DFT results

Within PBEsol, Sc3Cu3SeS5 (P31m) is found to have an E_f of -1.31 eV per atom.

the Sc4Rh3Cu (1 1 0) surface (P4/mmm) (d_slab = 11.2 Å) was studied in HSE06 (remark: doubtful: it includes the strain energy of another functional's geometry), where its surface formation energy equals 1.67 J m⁻².

Within PBEsol, a free-standing 2D crystal of AsP (C2/m) (5-layer) (remark: doubtful) is found to have an electron work function of 4.45 eV.

Within MACE-MPA-0 (machine-learned potential), Zr3Ni4Si3Ge (Imm2) is found to have a vt (polycrystal) of 3.869 km s⁻¹ and a Debye temperature derived from elastic moduli of 522.2 K.

Within PBEsol, Sr2NiSi3 (P-62m) is found to have an electronic density of states near the Fermi level (within about 0.4 eV) of 0.357 states/eV per atom.

A neutral vacancy on the Rb sublattice (V_Rb) (site 3 of 3) in Rb3BiF6 (R3) (30-atom simulation cell, with respect to the elemental phases) was studied in r2SCAN, where its energy of formation equals 4.79 eV.

Within LDA, the (0001) face of BiF3 (bismuth(III) fluoride) (P-3c1) (d_slab = 10.7 Å) is found to have a calculated energy band gap of 4.49 eV.

Within r2SCAN, a neutral vacancy on the Ba sublattice (V_Ba) in Ba2Au3AgGa4 (P-4m2) (30-atom simulation cell, with respect to the elemental phases) is found to have an energy of formation of 3.33 eV.

CaMgZnGe2 (F222) was studied in PBEsol, where its a equals 5.980 Å, its unit-cell parameter b equals 6.007 Å, its c equals 11.25 Å, its density equals 4.520 g/cm3, its ⟨dNN⟩ equals 2.699 Å and its mean bond length at the Ca site for 16-fold coordination equals 3.384 Å.

A neutral vacancy on the Sb sublattice (V_Sb) in filled skutterudite BaOs4Sb12 (calculated in a cell of 34 atoms) was studied in HSE06, where its electronic density of states near the Fermi level (within about 0.4 eV) equals 0.416 states/eV per atom.

Within r2SCAN, NbMo4 (I4/m) is found to have an a of 7.111 Å and a c of 3.173 Å.

Ca4Ti4O11 (Pm) was studied in SOGGA11, where its electronic density of states near the Fermi level (within about 0.4 eV) equals 0.315 states/eV per atom and its largest local magnetic moment (spin contribution) equals 0.006 Bohr magnetons.